ScW2Fe9 (R-3m) | r2SCAN meta-GGA | N(EF) with SOC: 0.57 per eV per atom | atomization energy per atom with SOC: 4.96 eV/atom
K2MnV4O12 (P21/c) | r2SCAN+U | B/G ratio: 1.63 | longitudinal acoustic velocity: 4.51 km s⁻¹ | vt: 2.62 km s⁻¹ | vm: 2.91 km s⁻¹ | TD: 343 K | minimum phonon thermal conductivity: 0.85 W/mK
rhombohedral RuRhPd2 (R3m, rhombohedral) | r2SCAN meta-GGA | shear modulus G: 83.7 GPa | E-modulus: 224 GPa | ν: 0.34 | theoretical density: 12.1 g/cm³ | bulk modulus: 233 GPa | elastic anisotropy (universal index): 0.51
rhombohedral BaY2Mg9 (R-3m, rhombohedral) | r2SCAN meta-GGA | mean atomic volume: 28 Å3/atom
monoclinic C16H13BN2 (P21, monoclinic) | HSE06 hybrid DFT | calculated E_gap: 2.9 eV
monoclinic BaRhNbO6 (C2, monoclinic) | r2SCAN meta-GGA | conduction-band effective mass: 24.00 m_e
monoclinic Ba2MgReN4 (P21/m, monoclinic) | r2SCAN meta-GGA | E_f: -0.9 eV/atom
tetragonal Rb2MgI2Cl2 (I4/mmm, tetragonal) | r2SCAN+rVV10 | E(VB) − E(VB−1): 0.00 eV
hexagonal YScCSe (P-6m2, hexagonal) | r2SCAN meta-GGA | Im ε_inter at ħω = 0.5 eV: 0.00 | Im ε_inter at ħω = 0.75 eV: 1.9 | Im ε_inter at ħω = 1 eV: 5.2 | Im ε_inter at ħω = 1.25 eV: 5.5 | Im ε_inter at ħω = 1.5 eV: 5.8 | Im ε_inter at ħω = 2 eV: 8.8
CaZnGe (P-6m2) | r2SCAN meta-GGA | mean Bader charge on calcium atoms: 1.42 e | mean Bader charge on zinc atoms: -0.17 e | mean Bader charge on germanium atoms: -1.25 e
orthorhombic Sr2NiIrGa4 (Amm2, orthorhombic) | r2SCAN meta-GGA | strontium 4d density of states at the Fermi energy per eV per strontium atom: 0.38 | nickel 3d density of states at the Fermi energy per eV per nickel atom: 0.41 | iridium 5d density of states at the Fermi energy per eV per iridium atom: 0.50 | gallium 4s density of states at the Fermi energy per eV per gallium atom: 0.043 | gallium 4p density of states at the Fermi energy per eV per gallium atom: 0.38
Ba2SrV2O8 (R-3m) | r2SCAN meta-GGA | mean Bader charge on barium atoms: 1.62 e | mean Bader charge on strontium atoms: 1.70 e | mean Bader charge on vanadium atoms: 2.23 e | mean Bader charge on oxygen atoms: -1.18 e
orthorhombic Fr2PtS2 (Immm, orthorhombic) | r2SCAN meta-GGA | non-SOC r2SCAN band gap: 1.43 eV
YbAu (Pm-3m) | r2SCAN meta-GGA | optical absorption per unit volume of a small spherical particle in water between 400 and 700 nm: 32 μm²/μm³ | optical absorption per unit volume of a small spherical particle in water between 700 and 1350 nm: 3.9 μm²/μm³
monoclinic HfPd5Pt6 (P2/m, monoclinic) | r2SCAN meta-GGA | L*: 86 | color coordinate a*: -1 | CIELAB b*: 6 | C* value in CIELAB color space: 6
hexagonal HfZrTi (P-6m2, hexagonal) | r2SCAN meta-GGA | real permittivity ε′ at 633 nm: 3.1 | imaginary part of the dielectric constant at a wavelength of 633 nm: 26